Computed values

r2SCAN+D3(BJ) gives N substituting for O (next to 2 Ag) in Ba2AgO3 (Immm) (1 in 15) (remark: doubtful: it includes the strain energy of another functional's geometry) a substitution energy of 4.28 eV.
r2SCAN meta-GGA gives the (001) face of NaHF2 (sodium hydrogen fluoride) (#58) (8.6 Å film) a surface energy of 0.38 J/m2.
TM predicts that CuZr3P (#63) (remark: doubtful: it includes the strain energy of another functional's geometry) has a formation energy of -0.61 eV/atom.
GGA-PBEsol gives a Cd-on-Fe substitution in L12 Fe3Ge (1 in 24) a density of states within about 0.4 eV of the Fermi level of 0.974 states/eV per atom, a spin polarisation near the Fermi level of -52.93 %, a net spin moment of the cell of 46.52 μB and a largest spin moment on one atom of 2.178 μB.